When Sr2SnPbO6 in Pmm2, #25 is calculated with DFT-LDA (remark: doubtful), the average DOS within approximately ±0.2 eV of the Fermi level is 0.018 states/eV per atom.